Simulation summary

Compound; System; Method; Modification-induced vacuum level shift, measured against the potential deep inside the slab [eV]
F-exchanged α-cristobalite SiO2(101) (initially 4.9 single silanols per nm², 3.7 OH per nm² replaced by F); simulation cell with a 1.63 nm² cross-section parallel to the surface; RPBE//r²SCAN+rVV10; 0.65